Task: estimate the r2SCAN shifted to the HSE06 gap result for CsRbTcO4 in P21/m.
Answer: refractive index at 589 nm (at 43° from c) 1.72, refractive index at 589 nm (at 51° from c) 1.80 and refractive index at 589 nm (at 39° from a) 1.87

Task: estimate the r²SCAN result for YNiCuZn in R3m.
Answer: shear modulus 36.9 GPa, Young's modulus 97.7 GPa, Poisson ratio 0.32, density 6.81 g/cm³, hydrostatic bulk modulus 88.6 GPa and universal anisotropy index 0.59

Q: What does r2SCAN+SOC give for Cr2NiB2 in P4/mbm?
A: The magnetic anisotropy constant is -0.33 MJ/m³ and the magnetic anisotropy energy is -0.046 meV per magnetic atom.

Task: estimate the r2SCAN+SOC result for Co3Se8 in R-3.
Answer: orbital moments (spins along c, Co) 0.022 μB and orbital moments (spins along a, Co) 0.019 μB

Q: What does r2SCAN+SOC give for ordered Cs0.5Rb1.5O in Pn-3m?
A: The r2SCAN gap with the coupling is 1.81 eV.

Q: What does r²SCAN give for Sc2IrPt3Sn4 in P-4m2?
A: The nearest neighbours (Pt–Sn) is 2.53 Å, the nearest neighbours (Ir–Sn) is 2.65 Å and the nearest neighbours (Sc–Sn) is 3.11 Å.

Task: estimate the r²SCAN result for Yb3Zn11 in Immm.
Answer: electrons per atom (filled shells, Yb 5d) 2.9, band centre from the Fermi level (filled shells, Yb 5d) -2.97 eV, electrons per atom (filled shells, Yb 4f) 13.7, band centre from the Fermi level (filled shells, Yb 4f) -0.34 eV, electrons per atom (filled shells, Zn 3d) 10 and band centre from the Fermi level (filled shells, Zn 3d) -7.54 eV

Q: What does r2SCAN+rVV10 give for Na3LaI6 in C2?
A: The volume is 39 Å³/atom.